Hf(HI)(NH)* dissociation into Hf(NH)* and HI* on the Hf/N-terminated HfN(100) surface was studied in rev-vdW-DF2 (remark: the program warned about an electronic state; freeing the products takes more than this barrier; a reactant or product has no intact minimum; further bonds break past the saddle), where its hafnium-iodine distance in the activated complex (bond being broken) equals 3.48 angstrom, its rigid-slab imaginary frequency at the first-order saddle point, given as a positive number equals 37 cm^-1, its Q_ads^TS (Bader, net) equals -0.47 e and its ΔE_ZPE‡ for the forward reaction equals 0.01 eV.